First-principles data

Li2VF6 (P4_2/mnm), Zn substituting for Li, 1 in 8; WC (remark: doubtful: it includes the strain energy of another functional's geometry); ΔE_sub: 2.04 eV
Ca2Rh4NiB4 (Fmmm), Cu substituting for Rh (site 1 of 2), 1 in 12; SOGGA (remark: doubtful: it includes the strain energy of another functional's geometry); ΔE_sub: 1.56 eV
stannite-type Cu2ZnGeSe4, Sn substituting for Cu, 1 in 8; r2SCAN; ΔE_sub: 2.06 eV
wurtzite MgSe, Bi substituting for Mg, 1 in 24; PBEsol; ΔE_sub: 3.55 eV
MgMoN2 (P63/mmc), Sb substituting for Mg, 1 in 8; mBEEF (remark: doubtful: it includes the strain energy of another functional's geometry); ΔE_sub: 7.73 eV
UAu2Al2 (Cmme), La substituting for U, 1 in 6; LDA (remark: not the ground state; doubtful: it includes the strain energy of another functional's geometry); ΔE_sub: -2.72 eV
Zr2TaNb3N6 (Pm), O substituting for N (next to 3 Nb and 3 Zr), 1 in 12; r2SCAN; ΔE_sub: -1.38 eV
2H-WS2, Ru substituting for W, 1 in 8; vdW-DF-C09 (remark: doubtful); ΔE_sub: 3.00 eV
LaFeIn5 (P4/mmm), Hg substituting for In (12-fold site), 1 in 20; MACE-MPA-0 (machine-learned potential) (remark: not the ground state); ΔE_sub: 0.21 eV
Y2FeZnC (P4/mmm), Ni substituting for Fe, 1 in 6; r2SCAN; ΔE_sub: -0.67 eV
Ru2B3 (P6_3/mmc), Nb substituting for Ru, 1 in 16; r2SCAN+D3(BJ); ΔE_sub: 0.44 eV
LaYAgZn (F-43m), Ni substituting for Ag, 1 in 8; BEEF-vdW (remark: doubtful: it includes the strain energy of another functional's geometry); ΔE_sub: -0.14 eV
C15 TaV2 (Fd-3m), Hf substituting for Ta, 1 in 8; revTPSS (remark: doubtful: it includes the strain energy of another functional's geometry); ΔE_sub: 0.53 eV
Ta4N5 (I4/m), Fe substituting for Ta, 1 in 16; HSE06 (remark: doubtful: it includes the strain energy of another functional's geometry); ΔE_sub: 2.10 eV
wurtzite ZnSe (P63mc), C substituting for Se, 1 in 18; LDA (remark: doubtful: it includes the strain energy of another functional's geometry); ΔE_sub: 5.60 eV
AgZn2GaSe4 (Pm), Sn substituting for Ga, 1 in 4; HSE06 (remark: doubtful: it includes the strain energy of another functional's geometry); ΔE_sub: 1.33 eV
CaSO4 (I4_1/a), Ag substituting for Ca, 1 in 8; PBEsol; ΔE_sub: 8.42 eV
NaSe2 (I-42d), Sr substituting for Na (site 1 of 2), 1 in 16; PET-OMat-S+D3(BJ) (machine-learned potential); ΔE_sub: -2.13 eV
Ni4ZnO8 (R-3m), Cu substituting for Ni (site 1 of 2), 1 in 8; r2SCAN (remark: not the ground state; doubtful); ΔE_sub: 1.38 eV
VCo2Pt (P4/mmm), Cu substituting for Co, 1 in 16; SevenNet-l3i5 (machine-learned potential); ΔE_sub: 0.49 eV
ordered Cd0.5Zn0.5Te (P3m1), Ag substituting for Zn, 1 in 9; r2SCAN; ΔE_sub: 1.32 eV
CaZr3N4 (P6_3/mmc), Ti substituting for Zr (site 2 of 2), 1 in 18; PET-OMAD-S (machine-learned potential); ΔE_sub: 0.57 eV
TaPtSe2Te2 (P-3m1), As substituting for Se, 1 in 8; r2SCAN (remark: doubtful: it includes the strain energy of another functional's geometry); ΔE_sub: 0.47 eV
rhombohedral Mn5Al8, Ag substituting for Mn (next to 6 Al and 6 Mn), 1 in 10; SevenNet-0 (machine-learned potential); ΔE_sub: 1.51 eV